Calculated properties

According to LDA, SrZn3 (space group R-3m) (remark: doubtful: it includes the strain energy of another functional's geometry) has an energy of formation of -0.19 eV/atom.
At the LDA level, ordered Hf₂Zr₀.₅Ti₀.₅Sn (space group I4/mmm) (remark: doubtful: it includes the strain energy of another functional's geometry) shows an energy of formation of -0.27 eV/atom.
At the r2SCAN+SOC level, C₂PSTa₄ (space group P6̄m2) shows an energy of formation of -0.84 eV/atom.
At the r2SCAN level, As₂BaCu₂La (space group P3̄m1) shows an energy of formation of -0.99 eV/atom.
According to PET-OMAD-S (machine-learned potential), Cu2CdGeS2Se2 (space group C2) has an energy of formation of -0.38 eV/atom.
According to MS0, IrRh₇ (space group Fm3̄m) (remark: doubtful: it includes the strain energy of another functional's geometry) has an energy of formation of 0.00 eV/atom.
At the r2SCAN level, AgAuCu₂Sn₂ (space group I4mm) shows an energy of formation of 0.02 eV/atom.
According to MACE-MPA-0+D3(BJ) (machine-learned potential), KPtO6I (space group P312) has an energy of formation of -0.97 eV/atom.
At the r2SCAN+rVV10 level, La₂NO₃Pd₂ (space group Fmmm) shows an energy of formation of -1.86 eV/atom.
According to MACE-MPA-0 (machine-learned potential), Se₂SnTa (space group P6̄m2) has an energy of formation of -0.62 eV/atom.
At the PBEsol level, LaNaSe₂ (space group R3̄m) shows an energy of formation of -1.72 eV/atom.
According to MACE-MPA-0 (machine-learned potential), ScZr₂ (space group I4/mmm) has an energy of formation of 0.03 eV/atom.
According to HSE06, Al₂CuTi (space group P4/mmm) has an energy of formation of -0.40 eV/atom.
At the PET-OMat-S (machine-learned potential) level, W3TiN4 (space group P3m1) shows an energy of formation of -0.44 eV/atom.
At the PBEsol level, AgSe₃Ta (space group Cmcm) shows an energy of formation of -0.54 eV/atom.
According to r2SCAN+SOC, RhSi₃Sr (space group I4mm) has an energy of formation of -0.62 eV/atom.
At the HSE06 level, RhPt (space group Pm-3m) shows an energy of formation of 0.17 eV/atom.
According to MS1, Ba₃La (space group Cmmm) has an energy of formation of 0.14 eV/atom.
At the r2SCAN level, AsCuGeP (space group R3m) shows an energy of formation of -0.04 eV/atom.
At the PBEsol level, MoO₄Pt (space group I4₁md) shows an energy of formation of -1.23 eV/atom.
According to SCAN+rVV10, Ag₂BePbSe₄ (space group I4̄) has an energy of formation of -0.31 eV/atom.
At the TPSS level, ScSiZn₂ (space group P4/mmm) shows an energy of formation of -0.41 eV/atom.
At the HSE06 level, LuO₂Sc (space group R3̄m) shows an energy of formation of -3.03 eV/atom.
According to r2SCAN+SOC, Hf₂MoN (space group Immm) has an energy of formation of -0.69 eV/atom.